Calculated properties

At the PBEsol level, a (001) film of CaMoO4 (about 8 Å thick) shows an ionization energy of 7.4 eV. At the HSE06@PBE level, the (010) face of Al₂GaP₂As [Imm2] (11.7 Å thick film) shows an ionization energy of 5.7 eV. According to r²SCAN, the (11-20) face of SiSn [P3m1] (slab thickness 6.4 Å, H-passivated) has an ionization energy of 4.9 eV. At the PBE level, the (110) surface of In2PAs [I-42d] (6.4 Å film) shows an ionization energy of 5.1 eV. According to AM05, the (100) surface of In2Ga3As5 [C2] (18.5 Å film) has an ionization energy of 4.6 eV. According to RPBE, the (100) face of GaAl₂N₃ [Cmc2₁] (9.4 Å thick film) has an ionization energy of 5.7 eV. At the LDA level, the (11-20) surface of In2GaAlN4 [P3m1] (6.7 Å film) shows an ionization energy of 5.7 eV. According to HSE06@PBE, the (11-20) surface of Sr2Cl2BrI [R3m] (9.6 Å film) has an ionization energy of 7.3 eV.